Computed values

HSE06 run on Na2BeGeSe4 (I-4) finished: hole mass (harmonic mean over directions) = 0.517 m_e
r2SCAN run on IrLi4O4 (I4/m) (remark: not the ground state; doubtful) finished: hole mass (harmonic mean over directions) = 0.895 m_e
r2SCAN+SOC run on As2Cs4Zn (R-3m) finished: hole mass (harmonic mean over directions) = 1.342 m_e
rev-vdW-DF2 run on At2Br (C2) (remark: doubtful) finished: hole mass (harmonic mean over directions) = 1.411 m_e
PBEsol run on CaAg2SiS4 (I222) finished: hole mass (harmonic mean over directions) = 0.350 m_e, median energy of the optical transitions = 5.121 eV
rVV10+SOC run on UO2F2 (R-3m), sheet, 2 layers finished: hole mass (harmonic mean over directions) = 4.351 m_e
r2SCAN+rVV10 run on BrCrSe (P3m1) finished: hole mass (harmonic mean over directions) = 1.399 m_e, shear modulus (Hill average) = 18.86 GPa, Young's modulus (Hill average) = 47.20 GPa, elastic constant C11 = 106.8 GPa, elastic constant C12 = 25.72 GPa, elastic constant C13 = 11.29 GPa
HSE06 run on BeCd2ZnTe4 (Cm) finished: hole mass (harmonic mean over directions) = 0.306 m_e
r2SCAN run on Al2Ga2NP3 (Cm) finished: hole mass (harmonic mean over directions) = 0.290 m_e
r2SCAN run on Cu2CdSiTe4 (Pmn21) finished: hole mass (harmonic mean over directions) = 0.279 m_e
r2SCAN run on AlBaGaS3Se (Aem2) finished: hole mass (harmonic mean over directions) = 0.748 m_e, shear modulus (Hill average) = 19.01 GPa, Young's modulus (Hill average) = 47.94 GPa, energy of mixing from BaGaAlS4 and BaGaAlSe4 in the P4/nbm structure = 4.853 meV/atom, Poisson's ratio (Hill average) = 0.261, longitudinal speed of sound in a polycrystal = 4.026 km/s
MS0 run on Al4S3SeTe2 (Cm) finished: hole mass (harmonic mean over directions) = 1.861 m_e, energy of mixing from Al2Se2Te and Al2S2Te in the I41md structure = 1.418 meV/atom
r2SCAN+D3(BJ) run on Sn2SiGeN4 (Cm) finished: hole mass (harmonic mean over directions) = 0.586 m_e, highest zone-centre vibration of the computed cell = 886.5 cm⁻¹
optB88-vdW run on BiInS (C2/m), atomically thin sheet, 5 layers finished: hole mass (harmonic mean over directions) = 0.185 m_e
r2SCAN run on MgIn2SnO6 (R3) (remark: doubtful) finished: hole mass (harmonic mean over directions) = 1.818 m_e
HSE06 run on B3N2P (I-4m2) (remark: doubtful) finished: hole mass (harmonic mean over directions) = 0.292 m_e
PBEsol run on BrCaO (C2/m) (remark: doubtful) finished: hole mass (harmonic mean over directions) = 2.050 m_e
vdW-DF-cx run on MgO4W (C2/c), atomically thin sheet, 1 layer finished: hole mass (harmonic mean over directions) = 1.013 m_e
AM05 run on Ba4SO3 (P-43m) (remark: doubtful) finished: hole mass (harmonic mean over directions) = 2.686 m_e
rVV10 run on GeBi2S4 (R-3m) finished: hole mass (harmonic mean over directions) = 0.359 m_e
vdW-DF2 run on Cs2RbTcO4 (I-42m) (remark: doubtful) finished: hole mass (harmonic mean over directions) = 6.512 m_e
rev-vdW-DF2 run on SiGe3S8 (I-42m) finished: hole mass (harmonic mean over directions) = 1.132 m_e, shear modulus (Hill average) = 18.14 GPa, Young's modulus (Hill average) = 46.03 GPa, highest zone-centre vibration of the computed cell = 558.9 cm⁻¹, energy of mixing from GeS2 and SiS2 in the P42/nmc structure = 0.017 meV/atom, Poisson's ratio (Hill average) = 0.269
r2SCAN+D3(BJ) run on In8S7Se (R3m) finished: hole mass (harmonic mean over directions) = 0.329 m_e, energy of mixing from InS and InSe in the R-3m structure = 1.680 meV/atom
r2SCAN+D3(BJ) run on SeSi (Cmc2_1), atomically thin sheet, 3 layers finished: hole mass (harmonic mean over directions) = 1.141 m_e